Computed values

With HSE06, we obtain for LiCaAs (lithium calcium arsenide) (Pnma) a calculated bandgap of 1.84 eV.
With PBE, we obtain for FeCoB (iron cobalt boride) (Ima2) a calculated bandgap of 0.00 eV.
Calculations on BaNiCrS3 (barium nickel chromium sulfide) (Cmcm) with r2SCAN yield a calculated bandgap of 0.00 eV.
Calculations on Cs3FeCl5 (cesium iron chloride) (P21/m) with r2SCAN+U+rVV10 yield a calculated bandgap of 2.78 eV.
Calculations on strontium silicofluoride (R-3) with HSE06 yield a calculated bandgap of 9.91 eV.
With HSE06, we obtain for (C3H3N3)2(I2) (P-1) a calculated bandgap of 3.45 eV.
Calculations on Rb3La(O2)3 (P-62m) with HSE06 yield a calculated bandgap of 3.64 eV.
In experiments on YScO3 (phase not stated), the band gap is 5.8 eV (film, co-sputtered on Ge). With HSE06, we obtain for yttrium orthoscandate (R-3) a calculated bandgap of 6.21 eV.
Calculations on CsDySe2 (P63/mmc) with HSE06 (remark: 4f levels left out) yield a calculated bandgap of 2.60 eV.
With PBE, we obtain for CaRh2Si2 (calcium rhodium silicide) (I4/mmm) a calculated bandgap of 0.00 eV.
With r2SCAN+rVV10, we obtain for TiCuGeSb (P4/nmm) a calculated bandgap of 0.00 eV.
With G0W0 with spin-orbit coupling, we obtain for CsRbF2 (P4/mmm) a calculated bandgap of 10.28 eV.
Calculations on bismuth(III) fluoride (R-3c) with HSE06 yield a calculated bandgap of 4.64 eV.
With r2SCAN+rVV10, we obtain for Th3Pt3As4 (thorium platinum arsenide) (I-43d) a calculated bandgap of 0.71 eV.
Calculations on RbTmO2 (rubidium thulium oxide) (R-3m) with HSE06 (remark: 4f levels left out) yield a calculated bandgap of 5.15 eV.
In experiments on Mn3B4 (Immm), the band gap is 0 eV (metallic, no gap). Calculations on Mn3B4 (Immm) with r2SCAN yield a calculated bandgap of 0.00 eV.